Calculated properties

According to rev-vdW-DF2, the band of the C-C stretch of CH3 bonded to C (mixed with the rock of CH3 bonded to C; the higher in wavenumber of 2 such; one mode per cell) at the reacting site after the step O-HfCl3* + iPrOH → O-HfCl2(OiPr)* + HCl (earlier: HfCl4 binds at O-H and loses Cl as HCl) on α-cristobalite SiO2(101) with 4.9 single silanols per nm² (1.6 nm² cell) (remark: such values missed their lab check in r2SCAN+rVV10; the product may have lower forms) has a harmonic wavenumber of 1121 cm-1.